First-principles data

crystal, case, theory, r_min(Sb–Ti) measured from the solute [Å], r_min(Sb–Si) measured from the solute [Å], Sb solute charge from Bader analysis [e], V_Voronoi of the Sb solute [Å3]
Sb substituting for Si at the (113) twin boundary in C54 TiSi2, "most stable site, one solute atom per 0.72 nm², with a the shortest axis and c the longest", DFT (r2SCAN), 2.77, 2.79, -0.43, 17.4